β-Ga2O3 (C2/m) with substitutional Ta_Ga at a concentration of 1.6×10²¹ cm⁻³ (4.17% of Ga sites), charge-neutral periodic doping, site bonded to 6 oxygen atoms, cell fixed to the undoped r2SCAN lattice, no spin-orbit interaction by LAK on r2SCAN geometries (remark: not checked against measurements) -> Fermi energy above the conduction band edge for jellium doping of the pure host to the same electron density 1.343 eV
cubic SiC (3C, F-43m) with 3.12% of the silicon atoms replaced by phosphorus (1.5×10²¹ cm⁻³), neutral dopants in a periodic supercell, undoped r2SCAN lattice parameters, without SOC by HSE06 on r2SCAN geometries (remark: not checked against measurements) -> Fermi level position above the conduction band edge of the undoped host in the rigid-band approximation (RBA) at the same electron count 0.658 eV, rigid-band density of states at the Fermi level of the undoped host at the same electron concentration 3.9e+21 per eV per cm³
3C-SiC (F-43m) with As on 0.926% of the C sites (4.5×10²⁰ cm⁻³), periodic array of neutral dopants, at the undoped r2SCAN lattice, no spin-orbit coupling by DFT-r2SCAN (remark: not checked against measurements) -> Fermi energy above the conduction band edge for jellium doping of the pure host to the same electron density 0.305 eV
R3m InGaZnO4 with 25% of the Zn atoms replaced by Lu (3.1×10²¹ cm⁻³), crystalline, separate Ga and Zn layers, periodic dopants (q = 0), undoped r2SCAN cell, w/o SOC by TASK on r2SCAN geometries (remark: not checked against measurements) -> Fermi level relative to the conduction band minimum 1.890 eV
P6_3mc GaN with a substitutional Se_N concentration of 6.1×10²⁰ cm⁻³ (1.39% of N sites), neutral dopants in a periodic supercell, undoped r2SCAN lattice parameters, without SOC by LAK on r2SCAN geometries (remark: not checked against measurements) -> Fermi level relative to the conduction band minimum 0.921 eV
Bi-doped Si3Ge (P-4m2, 1.5×10²¹ cm⁻³, 4.17% of Si sites substituted), ordered alloy, periodic array of neutral dopants, site beside 2 Si and 2 Ge, at the undoped r2SCAN lattice, site symmetry mm2, no spin-orbit coupling by HSE06 on r2SCAN geometries (remark: not checked against measurements; another form is close in energy, and other methods may prefer it; the sampled k-points may miss some valleys) -> Fermi level relative to the conduction band minimum 0.463 eV
In2O3 (cubic, Ia-3) with a substitutional Zr content of 9.5×10²⁰/cm³ (3.12% of In lattice sites), charge-neutral periodic doping, site bonded to 6 oxygen atoms, cell fixed to the undoped r2SCAN lattice, dopant site symmetry 2, no spin-orbit interaction by LAK on r2SCAN geometries (remark: not checked against measurements; another form is close in energy, and other methods may prefer it) -> Fermi level position above the conduction band edge of the undoped host in the rigid-band approximation (RBA) at the same electron count 1.172 eV, rigid-band density of states at the Fermi level of the undoped host at the same electron concentration 1.6e+21 per eV per cm³
InAs (F-43m) with Te on 1.56% of the As sites (2.8×10²⁰ cm⁻³), periodic array of neutral dopants, at the undoped r2SCAN+rVV10 lattice, no spin-orbit coupling by DFT-r2SCAN (remark: not checked against measurements) -> Fermi level position above the conduction band edge of the undoped host in the rigid-band approximation (RBA) at the same electron count 1.201 eV, rigid-band density of states at the Fermi level of the undoped host at the same electron concentration 1.8e+21 per eV per cm³
Sb-doped Si3Ge (P-4m2, 2.08% of Si sites substituted, 7.5×10²⁰ cm⁻³), ordered alloy, periodic array of neutral dopants, site beside 2 Si and 2 Ge, at the undoped r2SCAN lattice, site symmetry mm2, no spin-orbit coupling by LAK on r2SCAN geometries (remark: not checked against measurements; another form is close in energy, and other methods may prefer it; the sampled k-points may miss some valleys) -> Fermi energy above the conduction band edge for jellium doping of the pure host to the same electron density 0.359 eV
bulk ZnO (P63mc) in which gallium occupies 2.78% of the zinc positions (impurity density 1.2×10²¹ cm⁻³), neutral dopants in a periodic supercell, undoped r2SCAN lattice parameters, without SOC by DFT-r2SCAN (remark: not checked against measurements) -> Fermi level relative to the conduction band minimum 1.218 eV
β-Ga2O3 (C2/m) with Cl on 2.78% of the O sites (1.6×10²¹ cm⁻³), periodic array of neutral dopants, site beside 3 Ga (1 of them tetrahedral), at the undoped r2SCAN lattice, site symmetry m, no spin-orbit coupling by DFT-r2SCAN (remark: not checked against measurements) -> Fermi level position above the conduction band edge of the undoped host in the rigid-band approximation (RBA) at the same electron count 1.358 eV, rigid-band density of states at the Fermi level of the undoped host at the same electron concentration 2.3e+21 per eV per cm³
SiGe (F-43m) with P on 3.12% of the Si sites (7.3×10²⁰ cm⁻³), ordered alloy, periodic array of neutral dopants, at the undoped r2SCAN lattice, no spin-orbit coupling by HSE06 on r2SCAN geometries (remark: not checked against measurements) -> Fermi level relative to the conduction band minimum 0.223 eV
3C-SiC (F-43m) at a substitutional N doping level of 7.6×10²⁰/cm³ (1.56% of C sites), neutral dopants in a periodic supercell, undoped r2SCAN lattice parameters, without SOC by TASK on r2SCAN geometries (remark: not checked against measurements) -> Fermi level relative to the conduction band minimum 0.442 eV
R3m InGaZnO4 with 25% of the Zn atoms replaced by Si (3.1×10²¹ cm⁻³), crystalline, separate Ga and Zn layers, periodic dopants (q = 0), undoped r2SCAN cell, w/o SOC by HSE06 on r2SCAN geometries (remark: not checked against measurements; the Fermi level is uncertain) -> Fermi level relative to the conduction band minimum 2.803 eV
R3m phase of InGaZnO4 with silicon impurities occupying 4% of the indium lattice sites (4.9×10²⁰ per cm³), crystalline, separate Ga and Zn layers, periodic dopants (q = 0), undoped r2SCAN cell, w/o SOC by DFT-r2SCAN (remark: not checked against measurements) -> Fermi energy above the conduction band edge for jellium doping of the pure host to the same electron density 0.789 eV
Fd-3m Ge_(1−x)Te_x with x = 1.56% (6.8×10²⁰ substitutional Te atoms per cm³), neutral dopants in a periodic supercell, undoped r2SCAN lattice parameters, without SOC, CBM taken at L by LAK on r2SCAN geometries (remark: not checked against measurements) -> Fermi level position above the conduction band edge of the undoped host in the rigid-band approximation (RBA) at the same electron count 0.487 eV, rigid-band density of states at the Fermi level of the undoped host at the same electron concentration 7.5e+21 per eV per cm³
bulk GaN (P63mc) in which silicon occupies 2.78% of the gallium positions (impurity density 1.2×10²¹ cm⁻³), neutral dopants in a periodic supercell, undoped r2SCAN lattice parameters, without SOC by DFT-r2SCAN (remark: not checked against measurements) -> Fermi level position above the conduction band edge of the undoped host in the rigid-band approximation (RBA) at the same electron count 1.338 eV, rigid-band density of states at the Fermi level of the undoped host at the same electron concentration 2e+21 per eV per cm³
InGaZnO4 (R3m) with Hf on 6.25% of the Zn sites (7.7×10²⁰ cm⁻³), crystal with Ga and Zn in separate layers, periodic array of neutral dopants, at the undoped r2SCAN lattice, no spin-orbit coupling by DFT-r2SCAN (remark: not checked against measurements) -> Fermi energy above the conduction band edge for jellium doping of the pure host to the same electron density 1.423 eV
InP (F-43m) with Sn on 3.12% of the In sites (6.1×10²⁰ cm⁻³), periodic array of neutral dopants, at the undoped r2SCAN+rVV10 lattice, no spin-orbit coupling by DFT-r2SCAN (remark: not checked against measurements) -> Fermi level position above the conduction band edge of the undoped host in the rigid-band approximation (RBA) at the same electron count 0.920 eV, rigid-band density of states at the Fermi level of the undoped host at the same electron concentration 3.7e+21 per eV per cm³
P6_3mc ZnO with a substitutional Ge_Zn concentration of 5.9×10²⁰ cm⁻³ (1.39% of Zn sites), neutral dopants in a periodic supercell, undoped r2SCAN lattice parameters, without SOC by TASK on r2SCAN geometries (remark: not checked against measurements) -> Fermi energy above the conduction band edge for jellium doping of the pure host to the same electron density 1.149 eV
As-doped Si3Ge (P-4m2, 1.5×10²¹ cm⁻³, 12.5% of Ge sites substituted), non-SOC calculation, ordered alloy host at its undoped r2SCAN lattice constants, periodic neutral impurity array by HSE06 on r2SCAN geometries (remark: not checked against measurements; the sampled k-points may miss some valleys) -> Fermi energy above the conduction band edge for jellium doping of the pure host to the same electron density 0.549 eV
1.0×10²¹ cm⁻³ As-doped SiC (polytype 4H, P63mc, C-site dopant fraction 2.08%), neutral impurity under periodic boundary conditions, hexagonal-layer site surrounded by 4 Si, site-symmetry group 3m, cell held at the undoped r2SCAN lattice, without spin-orbit coupling by DFT-r2SCAN (remark: not checked against measurements; another form is close in energy, and other methods may prefer it) -> Fermi level position above the conduction band edge of the undoped host in the rigid-band approximation (RBA) at the same electron count 0.331 eV, rigid-band density of states at the Fermi level of the undoped host at the same electron concentration 6.6e+21 per eV per cm³
4H-SiC (P63mc) with As on 1.56% of the C sites (7.6×10²⁰ cm⁻³), periodic array of neutral dopants, site beside 4 Si (hexagonal), at the undoped r2SCAN lattice, site symmetry 3m, no spin-orbit coupling by LAK on r2SCAN geometries (remark: not checked against measurements; another form is close in energy, and other methods may prefer it) -> Fermi level position above the conduction band edge of the undoped host in the rigid-band approximation (RBA) at the same electron count 0.284 eV, rigid-band density of states at the Fermi level of the undoped host at the same electron concentration 5.8e+21 per eV per cm³
P6_3mc GaN with a substitutional Sn_Ga concentration of 9.2×10²⁰ cm⁻³ (2.08% of Ga sites), neutral dopants in a periodic supercell, undoped r2SCAN lattice parameters, without SOC by TASK on r2SCAN geometries (remark: not checked against measurements) -> Fermi energy above the conduction band edge for jellium doping of the pure host to the same electron density 1.161 eV